First-principles data

Ti at the coherent interface of Ir(111) with Ru(0001), most stable site, one solute atom per 0.77 nm², matched at 1:1 surface cells, rotated by 0°, Ru strained by 0.5% and 0.5%
functional: r²SCAN
remark: an idealized interface, with no sites tried inside the Ru
smallest Ti-Ir spacing around the Ti solute: 2.70 Å
q_Bader of the Ti solute: 1.61 e
Voronoi volume of the Ti solute: 14.1 Å^3